Formula  Symmetry  Case  Functional  Remark  Result
beta-trisilicon tetranitride  P63/m, #176  B at the Si position (B_Si), charge 0, spin 1/2, about Cs symmetry, nucleus: Si with 4 N at 1.72 to 1.81 Å, 1.81 Å from the atom with the most spin, mean of 2 alike  DD-PBE0 on HSE06 geometries  -  net spin within the atom's Voronoi cell 0.001 electrons
amorphous HfO2 with 6.7 OH per nm²  -  HfI4 adsorbed on a full inhibitor layer of trimethoxy(propyl)silane (bound by Si(nPr)(OMe)3 + H* → SiC5H13O2* + CH4O; 2.5 per nm²), 1.19 nm² cell  transition-state theory on r2SCAN+rVV10  not checked against measurements; one patch of a glass that a learned potential made; with estimated vibrations  log10 of the molecular desorption rate constant in s⁻¹ at 150 °C 12.7
amorphous In-Ga-Zn oxide (In:Ga:Zn = 10:1:1)  -  In atom (bonded to 6 O at 2.07 to 2.58 Å), defect-free, quenched sample 2  r2SCAN with semicore states  such values missed their lab check, which had only other elements; a learned potential made the glass  C_Q (e²qQ/h) of ¹¹⁵In 311 MHz
gas-phase negative ion formation via e⁻ + NbH2 → NbH⁻ + H  -  -  PBE0-D3(BJ)//ωB97X-D3(BJ)  not checked against measurements; a ground state's spin is unsure  thermodynamic threshold energy at 0 K 2.05 eV
glassy InGaZnO4  -  Zn atom (bonded to 4 O; 2.94 Å from the defect) at an O vacancy holding two H (charge 0; as two H on metals; the missing O was bonded to 3 In and 1 Zn; nearest metals In at 2.1 Å, In at 2.3 Å, Zn at 2.3 Å, In at 2.4 Å and Zn at 2.9 Å)  HSE06 on r2SCAN geometries  such values missed their lab check; a learned potential made the glass; includes a lasting rearrangement of the glass  ⁶⁷Zn C_Q 16.8 MHz
w-GaN:Lu with Lu at 16.7% of cation sites  -  (0001) epitaxial film, 0% biaxial strain, alloy modeled by one Ga40Lu8N48 SQS  DFT (PBEsol)  not checked against measurements  v_L along c at constant D 6.50 km s⁻¹
polar orthorhombic (Pca21) Hf0.5Zr0.5O2 with Ti on 6.25% of the cation sites  -  (111) thin film under -2% epitaxial strain, equal biaxial, one Hf15Zr15Ti2O64 SQS supercell, single-domain, Cartesian 1 along the longest lattice vector of the polar cell, 3 along +P with fluorite as the zero of polarization  DFT (LDA)  not checked against measurements  stiffness tensor element c44 92 GPa; stiffness tensor element c55 104 GPa; stiffness tensor element c66 145 GPa
Pca2₁ Hf0.5Zr0.5O2 with 18.8% La on cation sites, compensated by vacancies on 4.69% of O sites  -  stress-free, one Hf13Zr13La6O61 SQS, monodomain, 1 = long axis, 3 = polarization direction with fluorite as the nonpolar reference  hybrid DFT (HSE06)  not checked against measurements; the polar phase is strongly distorted; functionals disagree widely  e33 -0.54 C/m2